Simulation summary

Task: estimate the HSE06 ΔSCF on r2SCAN geometries result for an In atom (neighbours O at 2.00, 2.07, 2.09 and 2.16 Å; nearest metal Zn at 3.13 Å; 2.24 Å from the defect) at an O vacancy (charge +2; the missing O was bonded to 2 In and 1 Zn; nearest metals Zn at 2.1 Å, In at 2.2 Å, In at 2.4 Å, Ga at 3.1 Å and Ga at 3.4 Å) in amorphous InGaZnO4 (a-InGaZnO4) (remark: not checked against measurements; a learned potential made the glass; without the cell's charged background, about 0.2 eV higher per unit of positive charge).
Answer: core-level In 3d binding-energy shift (relative to its element's mean in the defect-free film) 0.48 eV